Calculated properties

gaseous Si(OMe)3(dmp) (name: (3-dimethylaminopropyl)trimethoxysilane) was studied in binary-encounter-Bethe (BEB) theory on G0W0 levels//ωB97X-D3(BJ) (remark: not checked against measurements), where its electron energy at which the ionization cross section peaks equals 76 eV.
gaseous MeCH=NH (name: ethanimine) was studied in binary-encounter-Bethe (BEB) theory on G0W0 levels//ωB97X-D3(BJ) (remark: not checked against measurements), where its electron energy at which the ionization cross section peaks equals 77 eV.
gaseous Ga(NH2)(NHtBu)2 (name: amidobis(tert-butylamido)gallium) was studied in binary-encounter-Bethe (BEB) theory on Hartree-Fock orbitals with an ωB97M-V threshold (remark: not checked against measurements), where its electron energy at which the ionization cross section peaks equals 78 eV.
Within binary-encounter-Bethe (BEB) theory on G0W0 levels//ωB97X-D3(BJ), gaseous Si(O)MeCl (name: chloro(methyl)oxosilicon) (remark: not checked against measurements) is found to have an electron energy at which the ionization cross section peaks of 75 eV.